First-principles data

1. Ag<sub>3</sub>CoF<sub>6</sub> in P2<sub>1</sub>/c: r2SCAN+U and HSE06 strongest infrared line 435 cm-1, strongest infrared line's intensity 439 km/mol, total infrared intensity 2519 km/mol, highest polar longitudinal frequency 552 cm-1
2. TlTbS<sub>2</sub> in R-3m: r2SCAN+rVV10 and r2SCAN strongest infrared line 177 cm-1, strongest infrared line's intensity 1287 km/mol, total infrared intensity 1959 km/mol, highest polar longitudinal frequency 289 cm-1
3. Ba<sub>2</sub>Ag<sub>2</sub>TeSeF<sub>2</sub> in P4mm: r²SCAN strongest infrared line 255 cm-1, strongest infrared line's intensity 588 km/mol, total infrared intensity 1823 km/mol, highest polar longitudinal frequency 325 cm-1
4. Li2Pt(OH)6 in P-3: r2SCAN+rVV10 and r2SCAN strongest infrared line 3549 cm-1, strongest infrared line's intensity 4587 km/mol, total infrared intensity 10256 km/mol, highest polar longitudinal frequency 3632 cm-1
5. CoSn(SO<sub>4</sub>)<sub>2</sub> in P-1: r2SCAN+U and HSE06 strongest infrared line 1006 cm-1, strongest infrared line's intensity 2865 km/mol, total infrared intensity 9517 km/mol, highest polar longitudinal frequency 1255 cm-1
6. Ba<sub>2</sub>YCoO<sub>5</sub> in P2<sub>1</sub>/c: r2SCAN+U and HSE06 strongest infrared line 607 cm-1, strongest infrared line's intensity 1078 km/mol, total infrared intensity 7734 km/mol, highest polar longitudinal frequency 708 cm-1
7. Nb<sub>2</sub>FePdSn<sub>2</sub> in I-42d: r²SCAN strongest infrared line 266 cm-1, strongest infrared line's intensity 1948 km/mol, total infrared intensity 4981 km/mol, highest polar longitudinal frequency 308 cm-1
8. MnZr<sub>4</sub>(PO<sub>4</sub>)<sub>6</sub> in R-3: r2SCAN+U and HSE06 strongest infrared line 944 cm-1, strongest infrared line's intensity 9006 km/mol, total infrared intensity 41180 km/mol, highest polar longitudinal frequency 1276 cm-1
9. ScNbO4 in Pnc2: r²SCAN strongest infrared line 269 cm-1, strongest infrared line's intensity 1148 km/mol, total infrared intensity 9303 km/mol, highest polar longitudinal frequency 834 cm-1
10. Pb2PdCl6 in P21/c: r2SCAN+rVV10 and r2SCAN strongest infrared line 149 cm-1, strongest infrared line's intensity 202 km/mol, total infrared intensity 1611 km/mol, highest polar longitudinal frequency 332 cm-1
11. Y<sub>2</sub>WO<sub>6</sub> in P2<sub>1</sub>2<sub>1</sub>2<sub>1</sub>: r²SCAN strongest infrared line 369 cm-1, strongest infrared line's intensity 627 km/mol, total infrared intensity 9449 km/mol, highest polar longitudinal frequency 842 cm-1
12. Cs<sub>2</sub>PO<sub>3</sub>F in Pnma: r²SCAN strongest infrared line 1152 cm-1, strongest infrared line's intensity 789 km/mol, total infrared intensity 2611 km/mol, highest polar longitudinal frequency 1200 cm-1